{"formula": "Ba-Ca-Bi compound BaCa2Bi3", "sg": "P4/mmm", "xc": "rev-vdW-DF2", "net magnetization [μB/atom]": 0.00}
{"formula": "Mg3Al4C4S", "sg": "R-3m", "xc": "DFT (r2SCAN)", "mass density [g/cm^3]": 2.94, "decomposition energy (negative if stable) [meV/atom]": 25, "cohesive energy per atom [eV per atom]": 4.82}
{"formula": "indium telluride In2Te", "sg": "P-3m1", "case": "spin-orbit: if heavy", "xc": "the bands' velocities (r2SCAN, with PBEsol's spin-orbit correction)", "plasma frequency (r2SCAN, with any SOC correction) [eV]": 4.44}
{"formula": "Al5SiO2N5", "sg": "P63mc", "xc": "GW (G0W0@r2SCAN)", "calculated Eg [eV]": 4.34}
{"formula": "Mn-Co-Ni compound Mn3Co2Ni", "sg": "P-3m1", "xc": "DFT (r2SCAN)", "mass density [g/cm^3]": 8.01, "decomposition energy (negative if stable) [meV/atom]": 37, "cohesive energy per atom [eV per atom]": 4.17, "density of states at the Fermi energy [per eV per atom]": 0.73}
{"formula": "Sr4BiSbTe(010) surface", "sg": "I212121", "case": "alternative termination", "xc": "r2SCAN+rVV10", "surface energy γ [J/m2]": 0.66}
{"formula": "Be2GeO4(110) surface", "sg": "I-4", "xc": "DFT (r2SCAN)", "surface energy γ [J/m2]": 1.42}
{"formula": "Si4B30As4P", "sg": "P-1", "xc": "MPB, on r2SCAN+rVV10 with the gap of HSE06", "shortest anomalous-dispersion wavelength λ_min of a waveguide [nm]": 544}
{"formula": "L-SbOF", "sg": "Pnma", "xc": "DFT (r2SCAN)", "electron Fröhlich coupling constant α": 3.59, "Eb of the large electron polaron [meV]": 184.8, "hole Fröhlich coupling constant α": 3.92, "hole Fröhlich polaron binding energy E_pol [meV]": 198.3, "⟨ħω_LO⟩ [meV]": 49, "electronic dielectric constant used for the polaron calculation": 3.69}
{"formula": "ZnSeS2", "sg": "Ama2", "xc": "DFT (r2SCAN)", "net magnetization [μB/atom]": 0.00}
{"formula": "Bi2Hg4TaO2F8", "sg": "Pc", "xc": "r2SCAN+rVV10", "net magnetization [μB/atom]": 0.00}
{"formula": "Ca5Pb3Zr8O24", "sg": "R3", "xc": "DFT (r2SCAN)", "highest principal lattice thermal conductivity (LTC) at 300 K from an r2SCAN phonon BTE calculation [W m⁻¹ K⁻¹]": 2.24}
{"formula": "CoPt", "sg": "I41/amd", "xc": "phonons alone in PBEsol, with the spins held in order, at 300 K", "ρph(300 K) [micro-ohm cm]": 6.04, "phonon-limited electron mean free path at 300 K [nm]": 27.0, "experiment": "CoPt (P4/mmm): resistivity = 28 μΩ cm (commercial permanent magnet)"}
{"formula": "Hf4GeN3", "sg": "P63/mmc", "xc": "r2SCAN+rVV10", "mass density [g/cm^3]": 12.96, "decomposition energy (negative if stable) [meV/atom]": 80, "cohesive energy per atom [eV per atom]": 7.26, "density of states at the Fermi energy [per eV per atom]": 0.31}
{"formula": "Li3Nb3MoRu4Ge4", "sg": "R3m", "xc": "hybrid DFT (HSE06)", "calculated Eg [eV]": 0.37}
{"formula": "Hf-Ta-Ru compound HfTa4Ru", "sg": "P4mm", "xc": "DFT (r2SCAN)", "mass density [g/cm^3]": 15.70, "decomposition energy (negative if stable) [meV/atom]": 70, "cohesive energy per atom [eV per atom]": 7.64, "density of states at the Fermi energy [per eV per atom]": 0.82}